Simulation summary

[r2SCAN+rVV10//rev-vdW-DF2] SiH3SiH2 on (CH3)3CN-precovered Mo(110) (1.7 (CH3)3CN/nm²), A = 1.75 nm² (remark: the same calculation in rev-vdW-DF2 missed its lab check on clean surfaces; the clean surface's cell may differ in width): change in adsorbate binding energy from the clean surface (positive = weakened, negative = strengthened) = -0.13 eV
[RPBE//rev-vdW-DF2] atomic O on O-precovered Rh(111) (5.1 O/nm²), A = 1.57 nm² (remark: the same calculation in rev-vdW-DF2 missed its lab check on clean surfaces; the clean surface's cell may differ in width): change in adsorbate binding energy from the clean surface (positive = weakened, negative = strengthened) = 0.56 eV